First-principles data

Ca3Mg2Al (P4/mmm), (110) surface, 8.1 Å film
functional: r²SCAN
vacuum work function: 3.3 eV

Hf2Ni4ZnGa, (10-10) film, about 10 Å thick, with Pd for the outermost Ni
functional: HSE
vacuum work function: 3.8 eV

Mg<sub>3</sub>LaY<sub>2</sub>Ir<sub>3</sub> (010) (Amm2), 18.8 Å film
functional: r²SCAN
vacuum work function: 3.0 eV

Y<sub>5</sub>PtAu<sub>4</sub> (101) (P4/mmm), 3.5 Å film
functional: GGA-PBEsol
vacuum work function: 3.6 eV

NpAsTe (P4/nmm), (100) surface, 10.1 Å film
functional: GGA-PBEsol
vacuum work function: 4.0 eV

SrNiSi<sub>2</sub> (10-10) (R-3m), 4.5 Å film
functional: HSE
vacuum work function: 3.4 eV

LaScPt<sub>2</sub>Zn (100) (I-4m2), 8.1 Å film
functional: MS-B86bl
vacuum work function: 3.2 eV

HfPd2Ag (P4/mmm), (110) surface, 4.8 Å film
functional: r²SCAN
vacuum work function: 4.2 eV

La<sub>3</sub>RuSn (010) (P2<sub>1</sub>/m), 10.9 Å film
functional: GGA-PBEsol
vacuum work function: 2.2 eV

Ba<sub>4</sub>InO, (001)-oriented film, about 9 Å thick (on the ordered crystal's own axes), with Sr for the outermost Ba
functional: mBEEF
vacuum work function: 2.4 eV

NiAg2Al5 (R3m), (11-20) surface, 5.7 Å film
functional: HSE
remark: doubtful: the cells may differ in a second way, such as a distortion that only some of them made, so their differences needn't come from the stated change
vacuum work function: 4.4 eV

Co3Cu2 (R-3m), (10-11) surface, 6.4 Å film
functional: r²SCAN
vacuum work function: 4.5 eV

Zr2PdH2 (I4/mmm), (100) surface, 6.3 Å film
functional: HSE12s+SOC
vacuum work function: 3.9 eV

ScHfN<sub>2</sub> (110) (P4/mmm), 4.5 Å film
functional: r²SCAN
vacuum work function: 2.3 eV

Ti4CoGe3 (I4/mcm), (101) surface, 6.6 Å film
functional: HSE
vacuum work function: 3.9 eV

Zr<sub>4</sub>CoAg (101) (P4/mcc), 4.1 Å film
functional: HSE
remark: doubtful: the k-mesh, or the interpolation on it, may be too coarse
vacuum work function: 3.4 eV